Compound & Case & Method & Remark & Result \\
\hline
clean (0001) surface of ruthenium & HfCl4 adsorbed on a full inhibitor layer of acetylacetone (enol) (bound by Hacac → C5H7O2* + ½ H2; 2.5 per nm²), less one molecule per cell,, 1.57 nm² surface unit cell, gas-phase pressure of 10 Pa & transition-state theory on optB88-vdW//r²SCAN+rVV10 & not checked against measurements; with estimated vibrations & log10 of the equilibrium fractional coverage by the intact molecule at 250 °C, ignoring reactions -0.2 \\
Si dangling bond back-bonded to three Si atoms near the SiO$_{2}$/Si(001) interface & 0.7 Å into the Si from interface 2, total charge +1, reaction: Si-H + H on an anion → bare Si + H2 & DFT-r2SCAN & one path at one site in one model; the same calculation in HSE06 missed its lab check & relative energy of the transition state (zero: isolated neutral dangling bond + gaseous H$_{2}$ + hole at the top of the Si valence band) 0.67 eV; final-state energy relative to the isolated neutral dangling bond, gas-phase H$_{2}$ and a hole at the Si VBM 0.29 eV \\
clean monoclinic ZrO$_{2}$($\bar{1}$11) surface & - & r²SCAN ΔSCF on r²SCAN+rVV10 geometries & its lab check passed, but had no case like this & O 1s core-level binding energy of an interior atom about 4 Å below the surface (relative to vacuum, calibrated against one experimental peak) 535.15 eV \\
elementary step CH$_{2}$C(O)O* + * → CHC(O)O* + H* on Mo(110) & - & rev-vdW-DF2 & this method missed its lab check & barrier height from the adsorbed reactant to the transition state 1.12 eV \\
N-doped tetragonal (P42/nmc) HfO$_{2}$ with N on 3.12% of anion sites and charge-compensating O vacancies on 1.56% of O sites & Hf$_{32}$O$_{61}$N$_{2}$ supercell, zero stress & DFT-HSE06 & the same calculation in r2SCAN+rVV10 missed its lab check; the tetragonal cell is distorted, and is tetragonal only on average; linear only in small fields & mean static dielectric constant at fixed strain 41.6; smallest principal static relative permittivity, strain-clamped 19.5; intermediate principal low-frequency dielectric constant at constant strain, ionic plus electronic 43.1; largest principal static dielectric constant at fixed strain 62.1 \\
the gas-phase dissociative ionization e⁻ + HSO2 → SO2⁺ + H + 2 e⁻ & - & B2GP-PLYP-D3(BJ)//ωB97X-D3(BJ) & not checked against measurements & 0 K thermochemical limit for the reaction 12.94 eV \\
Hf(OiPr)4 adsorbed on amorphous Al2O3 with 7.2 OH per nm² & coverage 0.45 per nm², intact & r²SCAN+rVV10 & not checked against measurements; one small patch, and a learned potential made the glass; counts from the monomer, though the vapour can be largely dimers; the surface is metastable, as it has a lower form & adsorbate binding energy E$_{b}$ (more negative = stronger binding) -2.72 eV \\
MgO & Mg-site Gd ($\mathrm{Gd_{Mg}}$), net charge +1 e & DFT-r2SCAN & - & shortest Gd–O distance around Gd (×6) 2.21 Å; longitudinal force constant Φ$_{L}$(Gd–O) for the 6 O atoms nearest to Gd 7.2 eV/Å² \\
gas-phase reaction AlMe2(NEtMe) → AlHMe2 + MeN=CHMe & - & transition-state theory on ωB97M-V//PBE0-D3(BJ) & not checked against measurements; the saddle lies below the separated products & decadic logarithm of k∞ in s⁻¹ at a temperature of 200 °C -3.7; decadic logarithm of k∞ in s⁻¹ at a temperature of 300 °C -0.7; decadic logarithm of k∞ in s⁻¹ at a temperature of 400 °C 1.4 \\
CO⁺ + Rh⁻ ion-pair channel in gas-phase electron–Rh(CO) collisions & - & PBE0-D3(BJ)//ωB97X-D3(BJ) & not checked against measurements; an atom's spin-orbit lowering may be too small & 0 K thermochemical limit for the reaction 15.26 eV \\
electron-impact ion-pair formation of Y⁺ and S⁻ from gas-phase YS & - & CCSD(T)//ωB97X-D3(BJ) & not checked against measurements; a ground state's spin is unsure & 0 K thermochemical limit for the reaction 9.34 eV \\
amorphous In-Ga oxide (In:Ga = 2:1) & Ga atom (bonded to 5 O at 1.90 to 2.23 Å), defect-free, quenched sample 2 & DFT-r2SCAN & such values missed their lab check; a learned potential made the glass & ⁷¹Ga quadrupole coupling constant (C_Q) 9.5 MHz; η (EFG) 0.70 \\
perovskite KTaO3 & (001) film at +2% biaxial strain, space group Amm2 & r²SCAN+rVV10 & not checked against measurements & effective coordination number of Ta 5.6; greatest distance of any Ta atom from its ideal site 0.14 Å; greatest distance of any O atom from its ideal site 0.02 Å \\
SiC (polytype 3C, space group F-43m, dopant Ge, C-site dopant occupancy 3.12%, concentration 1.5×10²¹ cm⁻³) & periodic dopants in the neutral charge state, lattice vectors of the r2SCAN-relaxed undoped host, spin-orbit effects omitted & TASK on r²SCAN geometries & not checked against measurements & scattering potential of the dopant for conduction electrons (product of cell volume and r.m.s. matrix element, wave vector change 1.44 Å⁻¹, 0.00 eV from the band edge) 68 eV Å³ \\
amorphous InGaZnO_x (In/Ga/Zn molar ratio 4/2/3) & O atom (bonded to 1 In, 2 Ga and 1 Zn; to 1 In and 2 Ga without the defect; 3.50 Å from the defect) at interstitial H (charge +1; as a hydroxyl; nearest metals Zn at 2.5 Å, Zn at 2.5 Å, In at 2.5 Å, Ga at 2.8 Å and Ga at 2.8 Å) & DFT-r2SCAN & not checked against measurements; a learned potential made the glass; without the cell's charged background, about 0.2 eV higher per unit of positive charge; with the core hole its sign may differ & ΔE$_{B}$(O 1s, initial state) with respect to the pristine-film O average 0.17 eV; initial-state O 1s core-level binding energy shift relative to the same atom in the defect-free structure 0.62 eV \\
AbA/BcB/CaC/AbA/BcB/CaC/AbA-stacked 7-layer MoSe$_{2}$ & site order: bottom to top, uppercase = anion & HSE06 on r²SCAN+rVV10 geometries & not checked against measurements & proportion of the conduction-band-edge state localised in layer 4 from the bottom 11 %; proportion of the conduction-band-edge state localised in layer 5 from the bottom 3 %; proportion of the conduction-band-edge state localised in layer 6 from the bottom 1 %; proportion of the conduction-band-edge state localised in layer 7 from the bottom 0.00 % \\